TaCr2 (Fd-3m) | PBE (remark: doubtful) | density of electronic states g(E) within roughly 0.4 eV on either side of the Fermi level 0.966 states/eV per atom
RhPt₂ (P-3m1, No. 164), palladium substituting for rhodium, +1.5% biaxial strain in the (0001) plane (cubic {111}), 25% Pd substitution | PBE | density of electronic states g(E) within roughly 0.4 eV on either side of the Fermi level 1.665 states/eV per atom
LaRu₂P₂ (I4/mmm, No. 139), copper substituting for ruthenium, 1/10 substitution | PBE | density of electronic states g(E) within roughly 0.4 eV on either side of the Fermi level 0.563 states/eV per atom
B2 PdMn (Pm-3m), Co substituting for Mn, 1 in 16 | PBE | density of electronic states g(E) within roughly 0.4 eV on either side of the Fermi level 0.691 states/eV per atom | spin polarization near the Fermi level 16.81 % | M_tot per cell 2.987 μ_B | maximum spin magnetic moment on a single atom 3.906 μ_B
Hf₃TaTi₄Si₈ (Pm, No. 6), aluminum substituting for silicon (site 8 of 8), 6.25% Al substitution | r2SCAN | density of electronic states g(E) within roughly 0.4 eV on either side of the Fermi level 0.372 states/eV per atom
NaAgSc₂Te₄ (P4/mmm, No. 123) | AM05 | density of electronic states g(E) within roughly 0.4 eV on either side of the Fermi level 0.316 states/eV per atom
InAlPSb (P3m1, No. 156), lead substituting for indium, 1/9 substitution | r2SCAN | density of electronic states g(E) within roughly 0.4 eV on either side of the Fermi level 0.130 states/eV per atom
TaWMo₃P₅ (P3m1, No. 156) | PBEsol | density of electronic states g(E) within roughly 0.4 eV on either side of the Fermi level 0.411 states/eV per atom
cubic BaPtAs, neutral arsenic on the platinum site, supercell size: 24 atoms | PBE | density of electronic states g(E) within roughly 0.4 eV on either side of the Fermi level 0.456 states/eV per atom
B2 ScAl (Pm-3m) | PW91 | density of electronic states g(E) within roughly 0.4 eV on either side of the Fermi level 0.519 states/eV per atom
ZrCo₆Si₄Ge₂ (P3m1, No. 156) | r2SCAN+rVV10 (remark: doubtful: the average over energy may be far from the value at the Fermi level itself, and can even change the other way) | density of electronic states g(E) within roughly 0.4 eV on either side of the Fermi level 0.527 states/eV per atom
C11b niobium disilicide (I4/mmm, No. 139) | PW91 | density of electronic states g(E) within roughly 0.4 eV on either side of the Fermi level 0.347 states/eV per atom
HfTiSe₂Te₂ (Pm, No. 6) | r2SCAN | density of electronic states g(E) within roughly 0.4 eV on either side of the Fermi level 0.351 states/eV per atom
Ge₄SiC (P3m1, No. 156), gallium substituting for germanium (site 4 of 4), 1/16 substitution | GFN1-xTB (tight binding) | density of electronic states g(E) within roughly 0.4 eV on either side of the Fermi level 0.190 states/eV per atom
rock-salt hafnium(IV) carbide | PBE (remark: doubtful) | density of electronic states g(E) within roughly 0.4 eV on either side of the Fermi level 0.140 states/eV per atom
TaNb₂P₃ (P-6m2, No. 187), manganese substituting for niobium, 1/8 substitution | r2SCAN | density of electronic states g(E) within roughly 0.4 eV on either side of the Fermi level 0.281 states/eV per atom | spin polarization near the Fermi level 21.70 % | M_tot per cell 1.829 μ_B | maximum spin magnetic moment on a single atom 2.990 μ_B
Mo (Im-3m) | AM05 | density of electronic states g(E) within roughly 0.4 eV on either side of the Fermi level 0.588 states/eV per atom
YPtGa₃ (I-4m2, No. 119) | PBEsol | density of electronic states g(E) within roughly 0.4 eV on either side of the Fermi level 0.388 states/eV per atom
Pt₂Si₃ (P6₃/mmc, No. 194), neutral silicon on the platinum site, supercell size: 40 atoms | PBE | density of electronic states g(E) within roughly 0.4 eV on either side of the Fermi level 0.291 states/eV per atom
rock-salt tin monophosphide | r2SCAN+D3(BJ)-ATM+SOC (remark: doubtful) | density of electronic states g(E) within roughly 0.4 eV on either side of the Fermi level 0.309 states/eV per atom
WTiTe₄, two-dimensional (2D) nanosheet | PBEsol | density of electronic states g(E) within roughly 0.4 eV on either side of the Fermi level 0.767 states/eV per atom
beta-disilver telluride (P2₁/c, No. 14) | r2SCAN+D4 (remark: doubtful) | density of electronic states g(E) within roughly 0.4 eV on either side of the Fermi level 0.042 states/eV per atom
C15 ZrZn₂ (Fd-3m, No. 227), silver substituting for zinc, 1/16 substitution | r2SCAN+rVV10 (remark: doubtful) | density of electronic states g(E) within roughly 0.4 eV on either side of the Fermi level 0.931 states/eV per atom
ordered Hf₀.₂Zr₀.₈N (I4/m, No. 87), neutral nitrogen vacancy (next to 1 Hf and 5 Zr), supercell size: 30 atoms | PBEsol | density of electronic states g(E) within roughly 0.4 eV on either side of the Fermi level 0.337 states/eV per atom